DFT results

wurtzite ZnO, complex formed by zinc-site sodium and zinc-site aluminum (NaZn–AlZn), charge 0, C1 symmetry, local vibrational mode: the 2nd highest of 7, mainly a stretch of O-Al by r²SCAN → mode kinetic energy fraction on O at 1.79 Å from the defect Al atom (higher value of 2 such neighbors) 0.42, kinetic energy distribution (KED) fraction for the Al atom in the defect 0.38, proportion of the vibrational mode's kinetic energy carried by an O neighbour 1.79 Å away from the Al of the defect (lesser share of 2 such neighbours) 0.12, angle between the c axis and the displacement of the defect Al atom 78 °